DFT results

At the r2SCAN level, W₂AlC (space group #194) shows a density of states N(E) averaged over approximately E_F ± 0.2 eV of 0.599 states/eV per atom.
At the PBEsol level, CsAgCdSe₂ (space group #67) shows a V/N of 30 A^3/atom.
According to PBEsol, Li2CdSiTe4 (space group I-42m) has a C33 of 35.14 GPa, a C44 of 9.50 GPa, a Voigt-Reuss-Hill Poisson ratio ν_VRH of 0.343, a polycrystalline longitudinal sound velocity of 3.056 km/s, a polycrystalline transverse sound velocity of 1.494 km/s and an elastic-constant Debye temperature T_D of 161.5 K.
According to r2SCAN, CdPdAu₆ (space group #139) (pressurized to 4 GPa) (remark: doubtful) has a density of states N(E) averaged over approximately E_F ± 0.2 eV of 0.283 states/eV per atom.
At the DD-r2SCANH level, boron monoselenide (space group #166) ((0001) biaxial strain, ε = -0.8%) (remark: doubtful: the cell may not be fully relaxed) shows a calculated minimum direct energy gap of 4.208 eV.
At the PBEsol level, Li₃NbS₃Te (space group #160) ((0001) biaxial strain, ε = +1%) shows a static ε_r of 5.
According to rev-vdW-DF2, BiSc2AlN4 (space group Pmmm) (remark: doubtful: it includes the strain energy of another functional's geometry) has an enthalpy of formation of -1.0 eV per atom.
At the r2SCAN+SOC level, TiTaAlC (space group #164) shows an enthalpy of formation of -0.7 eV per atom.
According to r2SCAN, YCuOSe (space group #129) has an effective mass of electrons of 0.27 m_0.
According to r2SCAN+D3(BJ)-ATM, Rb2KTeH (space group P4/mmm) (+3% uniaxial strain along [100], other dimensions held) has a calculated band-gap energy of 2.8 eV.
According to r2SCAN, GeSi3C3Sn (space group Cm) has a cell length a of 6.789 Å, a length of lattice vector b of 6.870 Å, a c of 5.768 Å, a density ρ of 4.671 g/cm^3, an average nearest-neighbor distance ⟨d_NN⟩ of 1.999 Å and an angle between the a and c axes of the conventional cell of 124.5 degrees.
According to r2SCAN, YScCu₂O₂Te₂ (space group #99) has a V/N of 18 A^3/atom.
According to r2SCAN, Mg4Pb2Se5S (space group C2/m) (remark: doubtful) has an effective mass of electrons of 0.34 m_0.
At the SG4 level, ordered MgSi₀.₅Ge₀.₅As₂ (space group #82) shows an enthalpy of formation of -0.2 eV per atom.
According to PBEsol, ordered Sn₀.₃₇₅Ge₀.₃₇₅Si₀.₂₅ (space group #156) has a density of states N(E) averaged over approximately E_F ± 0.2 eV of 0.095 states/eV per atom, a Voigt–Reuss–Hill shear modulus of 34.69 GPa, a Young's modulus (Voigt–Reuss–Hill average) of 87.19 GPa, a C11 of 107.1 GPa, a C12 of 39.78 GPa and a C13 of 28.48 GPa.
According to PBEsol, antiperovskite La3InO (space group Pm-3m) has a compression modulus of 73 GPa.
According to HSE06, Ta₄NiIr₇ (space group #12) (remark: without LO-TO splitting) has a highest optical phonon frequency at Γ of 216 cm-1.
According to r2SCAN, Sc₃Zr₂TiCo₆ (space group #65) (remark: doubtful) has a V/N of 16 A^3/atom.
At the HSE12s level, Pd₂AuIn (space group #123) shows a density of states N(E) averaged over approximately E_F ± 0.2 eV of 0.172 states/eV per atom and an average band velocity magnitude at E_F of 7.130 10⁵ m/s.
At the r2SCAN level, strontium thioaluminate (space group #66) (remark: without LO-TO splitting) shows a highest optical phonon frequency at Γ of 523 cm-1.
At the AM05 level, ZnB₂GeO₆ (space group #148) shows a V/N of 9 A^3/atom.
According to HSE06, Pb4SnSe5 (space group C2/m) has a calculated minimum direct energy gap of 0.517 eV.
At the PET-OMAD-S (machine-learned potential) level, Ti3CN2 (space group P-3m1) shows an enthalpy of formation of -1.7 eV per atom.
At the SevenNet-0 (machine-learned potential) level, Ba₃AlO (space group #221) shows a V/N of 34 A^3/atom.